Task: estimate the r²SCAN+rVV10 result for an O atom (bonded to C and Si of the surface) of reacted atomic O (turned into CH3O (with CH3 from the slab, on Si)) on low-cristobalite SiO$_2$(101) with surface Si–CH$_3$ species at an areal density of 4.9 nm⁻² (coverage 0.61 per nm²) (remark: other products may be lower).
Answer: O(adsorbate)-C(surface) bond distance 1.42 angstrom, O(adsorbate)-Si(surface) bond distance 1.63 angstrom and height above the topmost non-hydrogen atom of the adsorbate-free surface -0.8 angstrom